{"compound": "Ge", "space_group": "Fd-3m", "system": "ordered alloy with Se substituting for 1 of 16 Ge atoms, electrically neutral F-43m cell of Ge15Se, shear loading along [11-2] on (111), fully relaxed apart from the imposed shear", "method": "RPBE", "true shear stress τ at γ = 21% [GPa]": 3.03, "true shear stress τ at γ = 24.5% [GPa]": 3.37, "true shear stress τ at γ = 28% [GPa]": 3.61, "true shear stress τ at γ = 31.5% [GPa]": 3.73, "true shear stress τ at γ = 35% [GPa]": 3.72, "true shear stress τ at γ = 38.5% [GPa]": 2.92}
{"compound": "BeSe", "space_group": "F-43m", "system": "fully relaxed (111)[11-2] shear deformation", "method": "DFT (PBEsol)", "true shear stress τ at γ = 21% [GPa]": 6.35, "true shear stress τ at γ = 24.5% [GPa]": 6.90, "true shear stress τ at γ = 28% [GPa]": 7.36, "true shear stress τ at γ = 31.5% [GPa]": 7.74, "true shear stress τ at γ = 35% [GPa]": 8.06, "true shear stress τ at γ = 38.5% [GPa]": 8.34}
{"compound": "AlAs", "space_group": "F-43m", "system": "under a constant hydrostatic tension of 2 GPa, in shear on (111) along [11-2], other stresses relaxed, stress and strain counted from the hydrostatic state", "method": "DFT (PBEsol)", "true shear stress τ at γ = 42% [GPa]": 4.99}
{"compound": "CdTe", "space_group": "F-43m", "system": "in shear on (111) along [-1-12], other stresses relaxed", "method": "RPBE", "remark": "past the first instability in r2SCAN", "true shear stress τ at γ = 28% [GPa]": 3.18, "true shear stress τ at γ = 31.5% [GPa]": 3.40, "true shear stress τ at γ = 33.1% [GPa]": 3.44, "true shear stress τ at γ = 35% [GPa]": 3.39}